PBEsol predicts that Y2Se3 (C2/c) has an orientationally averaged effective hole mass (harmonic average) of 0.387 m_e, a modulus of rigidity (Hill average) of 28.40 GPa, a Hill Young's modulus EH of 70.99 GPa, a νH of 0.250, a longitudinal wave speed cL in a polycrystal of 4.146 km/s and a shear sound speed (polycrystalline) of 2.394 km/s.
PET-OMAD-S (machine-learned potential) gives rhombohedral ordered Cd₀.₆Hg₀.₄Se (#160) a volume of 28.4 Å³/atom.